First-principles data

tetragonal Cu2MnGeS4 (I-42m), +2% biaxial strain in the (001) plane; LDA; net moment: 0.62 μB/atom